First-principles data

AlInS3 [R32] / DFT-LDA / electron band mass: 0.13 m_0
CuGaO8W2 [C2/c], (100)-plane biaxial strain: +1% / r2SCAN meta-GGA / electron band mass: 1.86 m_0
SnSe (stannous selenide), isolated sheet, isotropic in-plane strain of -2% / GGA-PBEsol / electron band mass: 0.10 m_0
CCsNS [Pnma], +2.4% shear deformation between [010] and [001] / r²SCAN+rVV10 / electron band mass: 0.86 m_0
MgO3Zn2 [Cm] / GGA-PBE (remark: doubtful: the differences between the cells may be largely numerical noise or rounding) / electron band mass: 0.23 m_0
GaP (gallium monophosphide), (110)-plane biaxial strain: -2% / revPBE / electron band mass: 0.38 m_0 [observed: GaP (F-43m): electron mass = 0.25 m_e (n-type, cyclotron mass, B along [100], pulsed-field cyclotron resonance)]
K2TaNbO6 [R3m], -2.25% biaxial strain in the (0001) plane / r2SCAN meta-GGA / electron band mass: 0.47 m_0
Ga2LaO6Y [P4/mmm], at 6 GPa / rSCAN / electron band mass: 0.56 m_0
BaMn2O6Sr [P-6m2], under uniaxial strain of +2.4% in the [1-100] direction, other dimensions fixed / GGA-PBE (remark: not the ground state; doubtful: the gap is so narrow that the bands may be inverted) / electron band mass: 0.86 m_0
Ge2CO6 [C222], on the lattice of Si2CO6 / GGA-PBE / electron band mass: 0.51 m_0
BaO6SrZr2 [Cmcm], (001)-plane biaxial strain: +0.8% / mBJ / electron band mass: 0.71 m_0
KBr (potassium bromide) [Fm-3m], at the lattice parameters of KCl / WC / electron band mass: 0.35 m_0 [observed: unstrained KBr (rock salt, Fm-3m): electron mass = 0.71 m_e (polaron mass)]
NaCu7O4 [C2/m] / PBE+D4 / electron band mass: 1.54 m_0
cubic perovskite rubidium triiodoplumbate / GGA-PBEsol / electron band mass: 0.16 m_0
Al5P4As [Cm] / r2SCAN meta-GGA (remark: doubtful) / electron band mass: 0.32 m_0
ordered Sc0.8Al0.2N [I4/mmm] / r2SCAN meta-GGA / electron band mass: 0.25 m_0
T2-Al2C2Mg [P-3m1], under biaxial strain of +2.4% in the (0001) plane, other dimensions fixed / GGA-PBEsol / electron band mass: 0.36 m_0
HfO8Sn3 [C2/m], (001)-plane biaxial strain: +2.4% / GGA-PBE / electron band mass: 0.26 m_0
LuInGa2O6 [P-3m1] / GGA-PBEsol / electron band mass: 0.26 m_0
AlInN4Y2 [P3m1], (0001)-plane biaxial strain: +1% / GGA-PBEsol / electron band mass: 0.16 m_0
ordered WSe1.25Te0.75 [P3m1], ε_[1-100] = -0.5%, uniaxial / RPBE (remark: doubtful) / electron band mass: 0.45 m_0
O11Pb9Ti [P4], (001)-plane biaxial strain: -2.25% / DFT-LDA / electron band mass: 0.54 m_0
TiSiO4 (titanium orthosilicate) [C2] / GGA-PBE / electron band mass: 3.07 m_0
MoS7SeW3 [P3m1] / GFN1-xTB (tight binding) (remark: doubtful) / electron band mass: 1.26 m_0